Compound, Space group, System, Theory, Result
K2NiF4-type Sr2MnO4, -, -, "r²SCAN with the gap of HSE06, with independent particles", 248 nm k value of the film 1.12; Re(ñ) of the film at 248 nm 2.25
(111)-oriented W3Ni2N surface, P4132, no spin, DFT (r2SCAN), specific surface energy 3.09 J/m2
HfMoN2, Pnma, -, Boltzmann equation in r²SCAN, "relative coherence contribution to the lattice thermal conductivity at 300 K (BTE, r2SCAN) 1.05 %; mode-averaged phonon linewidth normalized by frequency at 300 K with the r2SCAN meta-GGA 1.0 %"
Si2BP, Pna21, -, hybrid DFT (HSE06), magnetization M 0.00 μB/atom
Sb2AsS2, C2/m, start: r²SCAN, G0W0 from r²SCAN, smallest vertical quasi-particle gap at the G₀W₀ level with an r²SCAN reference 0.86 eV; difference between the direct and fundamental band gaps (G0W0 from r2SCAN) 0.21 eV
Cu2TiO3, Cmc21, -, DFT (r2SCAN), compression modulus 38 GPa
Ti2GeN, P63/mmc, -, anisotropic Eliashberg theory in r²SCAN, anisotropic Migdal–Eliashberg critical temperature T_c calculated with r²SCAN 1.8 K
(301)-oriented Hg8In surface, I4/mmm, -, r²SCAN+rVV10, specific surface energy 0.45 J/m2